Calculated properties

[optB86b-vdW] ZrS2 (R-3m), 2D form, 5L: cleavage energy = 0.36 J m⁻²
[r2SCAN+D3(BJ)] ZrSn2S2Se4 (C2/m), 2D form, layer count 1: cleavage energy = 0.30 J m⁻²
[optB88-vdW] PtSSe (P-3m1), sheet, 1 layer: cleavage energy = 0.47 J m⁻²
[r2SCAN+D3(BJ)] SrS2O6 (R3), 2D form, 2L: cleavage energy = 0.13 J m⁻²
[HSE06+D3] ZrSnSe4 (P2/c), sheet, 1 layer: cleavage energy = 0.22 J m⁻²
[HSE06+D3] Hf2TiS4Se2 (C2/m), 2D form, layer count 1: cleavage energy = 0.25 J m⁻²
[PET-OMAD-S+D3(BJ) (machine-learned potential)] Sb2SeTe2 (P2/m), sheet, 2 layers: cleavage energy = 0.78 J m⁻²
[rVV10] YFBr2 (Immm), 2D form, 2L: cleavage energy = 0.24 J m⁻²
[PET-MAD-S 1.6+D3(BJ) (machine-learned potential)] Hf3TiS3Se5 (Pm), 2D form, 2L: cleavage energy = 0.37 J m⁻²
[rVV10] ScSbSe2Te (Cm), 2D form, 2L: cleavage energy = 0.47 J m⁻²
[r2SCAN+D3(BJ)] ZrICl (C2/m), 2D form, 2L: cleavage energy = 0.30 J m⁻²
[SCAN+rVV10] Hf2TiS5Se (Cm), 2D form, 2L: cleavage energy = 0.29 J m⁻²
[r2SCAN+D3(BJ)] Hf2TaSe6 (R-3), sheet, 3 layers: cleavage energy = 0.41 J m⁻²
[r2SCAN+D3(BJ)] SnTeS4 (Pmn21), 2D form, 3L: cleavage energy = 0.31 J m⁻²
[HSE06+D3] Sb2S3 (P-1), sheet, 1 layer: cleavage energy = 0.21 J m⁻²
[r2SCAN+rVV10] GaAl3N3Sb (P3m1), 2D form, 2L (remark: doubtful): cleavage energy = 0.65 J m⁻²
[rVV10] ZrS2Br2 (P-1), 2D form, 4L: cleavage energy = 0.29 J m⁻²
[rVV10] Hf3Se4Te2 (C2/m), 2D form, 2L: cleavage energy = 0.39 J m⁻²
[rVV10] Sn3GeSSe7 (Cm), 2D form, layer count 1: cleavage energy = 0.39 J m⁻²
[r2SCAN+D3(BJ)] TaPtSe3Te (Cm), 2D form, 2L: cleavage energy = 0.44 J m⁻²
[PET-MAD-S 1.6+D3(BJ) (machine-learned potential)] In2Te5(II) (C2/c), 2D form, layer count 1: cleavage energy = 0.32 J m⁻²
[rVV10] MoTe2 (P-6m2), 2D form, 3L: cleavage energy = 0.45 J m⁻²
[PET-OMat-S+D3(BJ) (machine-learned potential)] AuGaBrI3 (P1), 2D form, layer count 1: cleavage energy = 0.24 J m⁻²
[r2SCAN+D3(BJ)] V2CS2 (P-3m1), 2D form, 2L: cleavage energy = 0.54 J m⁻²